Simulation summary

With r2SCAN+rVV10, we obtain for polar Pca2₁ Hf0.75Zr0.25O2 containing Ga on 6.25% of cation sites together with compensating O-site vacancies on 1.56% of O sites (stress-free, one quasi-random Hf23Zr7Ga2O63 cell, uniform polarization reversal with the polar and spacer layers swapping roles) (remark: the band's highest image may be no saddle; another path to the same state is lower) an average volume per cation in the transition-state structure of 35.63 Å3 and a theoretical band gap (at the transition state) of 3.94 eV.
With r2SCAN+rVV10, we obtain for (Zn, Ti)-codoped w-AlN with Zn on 16.7% and Ti on 16.7% of cation sites ((0001) film at 0% biaxial strain, one quasi-random Al32Zn8Ti8N48 cell, uniform polarization reversal through the layered hexagonal structure) an average volume per cation in the transition-state structure of 19.54 Å3, a c/a ratio at the saddle point of 1.425 and a theoretical band gap (at the transition state) of 0.53 eV.
With r2SCAN+rVV10, we obtain for antipolar orthorhombic (Pbca) HfO2 with Sr on 3.12% of the cation sites, compensating vacancies on 1.56% of the O sites and uncompensated vacancies on 3.12% of the O sites (stress-free, one quasi-random Hf31SrO61 cell) a volume per cation site of 33.08 Å3.
With r2SCAN+rVV10, we obtain for polar orthorhombic (Pca21) HfO2 with Lu on 6.25% of the cation sites and compensating vacancies on 1.56% of the O sites ((111) film at +2% biaxial strain, one quasi-random Hf30Lu2O63 cell, uniform polarization reversal with the polar and spacer layers swapping roles) (remark: another path to the same state is lower) an average volume per cation in the transition-state structure of 35.54 Å3 and a theoretical band gap (at the transition state) of 4.00 eV.